{"formula": "Ta(NtBu)(NEt2)3 adsorbed on hydroxylated monoclinic HfO2(-111), with 2.3 terminal OH and 2.3 bridging OH per nm²", "case": "coverage 0.57 per nm², reacted: TaC16H40N4 (with H from the surface, on O)", "xc": "rev-vdW-DF2//r²SCAN+rVV10", "remark": "not checked against measurements; other products may be lower", "reactive adsorption energy E_ads vs. gas-phase adsorbate (more negative = stronger binding) [eV]": -1.45}
{"formula": "c-Si", "case": "defect pair of oxygen in an interstitial position and a substitutional indium atom, charge +1, atom: O with 2 Si at 1.64 to 1.68 Å, part of the defect", "xc": "r²SCAN ΔSCF", "remark": "such values missed their lab check; one k-point can split like atoms by about 0.3 eV", "initial-state contribution to the O 1s core-level shift relative to interstitial O in charge state 0 [eV]": 1.18}
{"formula": "Ru adatom (single) on Ru(0001), top layer Ru_3Ag in composition", "xc": "DFT-PBEsol", "remark": "the added element's arrangement is assumed", "distance to the closest Ru atom at the energetically most favorable site [angstrom]": 2.35, "perpendicular height over the clean surface's highest atom, in the most favorable site [angstrom]": 1.24, "net Bader charge at the lowest-energy adsorption site [e]": -0.04, "absolute Hirshfeld spin moment of the adatom at its most stable site [μB]": 0.00}
{"formula": "AlSb", "sg": "F4̄3m", "case": "titanium in an interstitial position", "xc": "r²SCAN+rVV10", "shortest Ti–Al separation, defect charge 0 [angstrom]": 2.64}